formula, symmetry, system, functional, remark, result
BaSr2ZnSi2O8, P-3m1, -, PBEsol, -, E_form -2.85 eV/atom
Al4P2AsSb, Pmm2, -, GFN1-xTB (tight binding), -, aggregate shear-wave velocity V_S 2.898 km s⁻¹; Debye temperature from elastic constants 343.7 K
V2Co3Al, P4/mmm, -, PBEsol, -, elastic tensor component C13 165.6 GPa; elastic tensor component C33 305.3 GPa; elastic tensor component C44 117.5 GPa; largest local spin magnetic moment μ_spin 1.288 μB; ν (Hill average) 0.310; longitudinal wave speed c_L in a polycrystal 6.688 km s⁻¹
MoInOCl4, C2, -, rVV10, -, E_form -1.34 eV/atom
InAsS3, Cmc21, -, r2SCAN+D3(BJ), -, mean atomic volume 21.7 Å3/atom
NbNi2Si3, P-4m2, in the unit cell of VNi2Si3, HISS, -, D(E) averaged from about 0.2 eV below to about 0.2 eV above E_F 0.277 states/eV per atom
VCuNi, P-6m2, -, optB86b-vdW, -, calculated bandgap energy 0.00 eV
In2ZrF6, C2/m, -, PBEsol, -, mean atomic volume 19.1 Å3/atom
MgAl2Se4, P-42m, -, LDA, -, m_e* 0.19 m_0
InGaAl2N4, R-3m, uniaxial [0001] strain of -3%, HSE06, -, calculated bandgap energy 3.46 eV
LaIrAsO, P4/nmm, -, HISS+SOC, -, calculated bandgap energy 0.00 eV
Sc3AgIn2, P4/mmm, -, LAK, -, mean atomic volume 22.8 Å3/atom
Au4Zn3, I4/mmm, -, r²SCAN, -, D(E) averaged from about 0.2 eV below to about 0.2 eV above E_F 0.279 states/eV per atom
BeZn3Se2STe, Cm, -, r²SCAN, -, mean atomic volume 21.8 Å3/atom
InAl5As4P2, P3m1, -, PBEsol, -, hole effective mass m_h* harmonically averaged over directions 0.306 m_0; G_VRH 37.55 GPa; Young's modulus E in the Hill approximation 96.22 GPa; elastic tensor component C11 128.3 GPa; elastic tensor component C12 51.70 GPa
Pd2Ni3In3, P-62m, -, AM05, -, D(E) averaged from about 0.2 eV below to about 0.2 eV above E_F 0.509 states/eV per atom
NaAgCdSiTe4, I-4, -, PBEsol, doubtful, average high-frequency dielectric constant 8.369; orientationally averaged refractive index in the long-wavelength limit 2.893
RhAu, P4/mmm, -, LDA+SOC, -, D(E) averaged from about 0.4 eV below to about 0.4 eV above E_F 1.493 states/eV per atom; largest local spin magnetic moment μ_spin 0.000 μB
MnGaGe, P4/nmm, +0.75% shear strain between [110] and [001], r²SCAN, without LO-TO splitting, top zone-centre optical mode 256 cm⁻¹
CoNi2Fe3, C2/m, -, PBEsol, -, bulk modulus 192 GPa
Mg3BeAs2O, P4/mmm, -, PBEsol, -, E_form -0.71 eV/atom
MgCdZnO3, Imm2, -, r2SCAN+D3(BJ), -, calculated min. direct gap 1.203 eV
ZnYSn2, I4/mmm, -, HSE06, -, softest optical mode frequency at q = 0 (negative if unstable) 35.78 cm⁻¹
Ba2CuAu, P63/mmc, uniaxial [1-100] strain of -1.5%, HSE06, -, "D(E) averaged from about 0.2 eV below to about 0.2 eV above E_F 0.510 states/eV per atom; E(ε) − E(0) 1.023 meV per atom; σ (uniaxial, tension positive) -0.542 GPa"